DFT results

## zinc-blende ZnSe in F-43m, Cr on Zn's site, net spin 3 μB at charge +1 and 4 μB at charge 0
r²SCAN results
remark: this method missed its lab check
(+/0) CTL above the VBM: 0.50 eV
(+/0) CTL below the CBM: 1.38 eV
measured: ZnSe (F-43m): defect level above the valence band = 0.44 eV (for Cr, single donor (0/+))

## a single Co adatom on Mo(110) with Pt in a quarter of its top layer
r2SCAN+rVV10 results
remark: this method missed its lab check on metal adatoms; functionals disagree on its spin; the added element's arrangement is assumed
E_ad, free-atom reference (negative for exothermic adsorption): -4.276 eV

## bare NiSi(010), in the setting Pnma, whose b is the shortest axis, N atom (bonded to 2 C and Hf, and to Ni of the surface) of intact adsorbed Hf(NEtMe)4, coverage 0.44 per nm²
r2SCAN ΔSCF on r2SCAN+rVV10 geometries results
remark: not checked against measurements; the thin slab distorts; the surface is metastable, as it has a lower form
core-level N 1s binding-energy shift (relative to N bonded to 2 C and Hf in gaseous Hf(NEtMe)4, after adding the adsorbate-free surface's work function): 0.72 eV
initial-state part of the N 1s shift (relative to N bonded to 2 C and Hf in gaseous Hf(NEtMe)4, after adding the adsorbate-free surface's work function): 2.84 eV
final-state (screening) part of the N 1s shift (relative to N bonded to 2 C and Hf in gaseous Hf(NEtMe)4, after adding the adsorbate-free surface's work function): -2.12 eV

## aluminium in Fm-3m, randomly distributed Ir_Al substitutional defects, 12.0 defects per 100 lattice sites
GGA-PBEsol results
DOS at E_F: 0.35 states/(eV atom)

## pristine p(2×2)-reconstructed Ge(100) with buckled dimers, surface Ge atom (bonded to 3 Ge, and to O of the adsorbate; 0.6 Å below the adsorbate-free surface's top heavy atom) beside intact adsorbed acetone, adsorption density 0.78 nm⁻²
HSE06 ΔSCF on r2SCAN+rVV10 geometries results
remark: a 3p hole stands in for the 3d one
Ge 3d5/2 core ionization energy (relative to the vacuum level of the surface with no adsorbate, calibrated using one experimental peak): 33.94 eV
XPS chemical shift of Ge 3d5/2 from the substrate component: 0.12 eV

## the reaction AlH(CH3)2* → AlH(CH3)* + CH3* on Al/Ir-terminated IrAl(110) precovered with 2.9 PF3 per nm², 1.02 nm² cell
RPBE//rev-vdW-DF2 results
remark: this method puts whole depositions too far uphill; a bond is so stretched that an adsorbate may be little more than its pieces
reaction energy with each species adsorbed separately: -0.44 eV

## O vacancy near the interface in Hf₀.₅Zr₀.₅O₂/SiO₂/Si(001), 4.6 Å into the amorphous Hf0.5Zr0.5O2 from interface 2, the first interface of SiO2 with Hf0.5Zr0.5O2, at a site bonded to 2 Hf + 1 Zr
HSE results
remark: one site in one model; one charge is only metastable; the glass itself may hold the carrier; a nearby site is lower; a lower state of another sort isn't counted; not converged with the cell's size; a lower structure may be missing; this method missed its lab check; includes rebonding
configuration-coordinate difference ΔQ between the +2 and 0 charge states: 17.9 amu^½ Å

## amorphous ternary oxide containing indium and gallium in a mole ratio of 1 to 2, Ga atom (bonded to 4 O; 3.51 Å from the defect) at an O vacancy with one H 3.4 Å away (charge +1; as H on metal; the missing O was bonded to 1 In and 3 Ga; the metals nearest to the vacant site are Ga at 1.8 Å, Ga at 2.0 Å, Ga at 2.2 Å, In at 2.7 Å and Ga at 3.3 Å)
r²SCAN results
remark: such values missed their lab check; a learned potential made the glass; the sign means little, as η is near 1
gallium-71 quadrupolar coupling C_Q: -9.7 MHz
η (EFG): 0.93

## reaction TiCpCl3* → TiCpCl2* + Cl* on Al-terminated γ-TiAl(110) precovered with 6.6 H per nm², simulation cell of 1.37 nm² in the surface plane
optB88-vdW//rev-vdW-DF2 results
remark: the same calculation in rev-vdW-DF2 missed its lab check on clean surfaces' barriers; the layer rearranges into a lower form than its reference; counts from the reactant's rearranged layer; the top may be too high, as its layer is in a higher form than the reactant's
activation energy from the adsorbed reactant: 0.12 eV

## cubic yttrium(III) oxide in Ia-3, palladium interstitial, in the lowest-energy configuration along its migration path
r²SCAN results
remark: a rival form or path lies close; not checked against measurements
defect relaxation volume for q = 0: 16.8 Å^3

## wz-ZnO with a cation-site Cd concentration of 8.33%, (0001) growth plane, -2% biaxial strain, disorder represented by a single quasi-random Zn₄₄Cd₄O₄₈ supercell
HSE06 on r2SCAN+rVV10 geometries results
remark: this method missed its lab check
calculated E_g (counting any defect levels): 2.3 eV

## niobium trialuminide in I4/mmm, chlorine interstitial, P_HCl = P_H₂ = 1 bar, solid solution only, compounds not considered
r²SCAN results
remark: not checked against measurements
log10 of the chlorine solubility (atoms per host atom) at 100 °C: -88.0
log10 of the chlorine solubility (atoms per host atom) at 400 °C: -50.8
log10 of the chlorine solubility (atoms per host atom) at 800 °C: -33.4

## AbC AbC-stacked PtSSe/PtS₂ heterobilayer with PtSSe on top, ordered Se-Pt-S from the bottom, stacking order: bottom → top, anions: uppercase, in-plane lattices: strained to match
LDA results
remark: not checked against measurements
valence band edge E_v relative to the vacuum above the top surface: -5.881 eV
conduction band minimum relative to the top vacuum level: -5.332 eV

## bare AlN (10-10) substrate, N atom (bonded to 2 C and Hf, and to Al of the surface; one of 3 alike) of intact adsorbed Hf(NEtMe)4, adsorption density 0.59 nm⁻²
HSE06 ΔSCF on r2SCAN+rVV10 geometries results
remark: its lab check passed, but had no case like this; partly dissociated, with a bond stretched by over 18%; at best metastable, as a reacted form is lower
N 1s core ionization energy (relative to the vacuum level of the surface with no adsorbate, calibrated using one experimental peak): 403.35 eV
XPS chemical shift of N 1s from the substrate component: 2.23 eV

## bulk solid ScF₃ in Pm-3m, etch reaction ScF3(s) + 2 CH3COOH(g) → ScF(CH3COO)2(g) + 2 HF(g)
RPBE//r2SCAN+rVV10 results
remark: only r2SCAN+rVV10 has a lab check's verdict
overall reaction energy per atom removed: 2.25 eV

## diamond cubic elemental silicon in Fd-3m, gold–tellurium complex (Au_Si–Te_Si), charge +1, spin 1, about C3v symmetry, nucleus: Si with 4 Si at 2.34 to 2.36 Å, 5.79 Å from the atom with the most spin, mean of 3 alike
r2SCAN on HSE06 geometries results
remark: the ground state is unsure; the isotropic part lacks core polarization
²⁹Si isotropic hyperfine coupling constant: -6.85 MHz
²⁹Si anisotropic HFCC A_aniso (A∥ = A_iso + 2A_aniso): -1.55 MHz